Calculated properties

According to r2SCAN meta-GGA, the (110) surface of Co4Pt5Zn in P4/mmm (3.8 Å film) has a net magnetic moment μ of 1.1 μ_B/atom.
According to GW (G₀W₀@r²SCAN), PtSe2Br2 in C2/m has a calculated energy band gap of 1.6 eV.
According to SevenNet-0 (machine-learned potential), the neutral point defect V_Ta in tetragonal Hf₂TaGe₂ (hafnium tantalum germanide) in P4/mbm (30-atom cell, from the pure elements) has a formation enthalpy of 1.1 eV.
At the r2SCAN meta-GGA level, the (110) facet of tetragonal Ru-Rh-Al compound RuRh₄Al₅ in P4/mmm (4.2 Å film) shows an average nearest-neighbour interatomic distance of 2.527 Å, a geometric slab thickness excluding atomic radii of 2.083 Å and a minimum interatomic distance of 2.524 Å.
At the SevenNet-0 (machine-learned potential) level, tetragonal LaPt₃B (lanthanum platinum boride) in P4mm shows a formation energy per atom of -0.9 eV atom⁻¹.
According to MS2, the (100) facet of monoclinic B₂Ba₂CaS₆ in C2/m (5.0 Å film) has a calculated smallest direct gap of 2.885 eV.
According to HISS, the point defect As_S (next to 1 Mo and 2 W) in a sheet of MoS₂Te₂W (1 in 12) (remark: doubtful: the run may have ended in a false, metastable or unconverged electronic or spin state) has an electron affinity (EA) of 4.4 eV.
According to TASK, a slab model of the (101̄0) surface of Cu-Al compound Cu₂Al (about 11 Å thick ({211} on the underlying cubic axes), with Pt for the outermost Al) has a density of electronic states g(E) within roughly 0.2 eV on either side of the Fermi level of 0.306 states/eV per atom.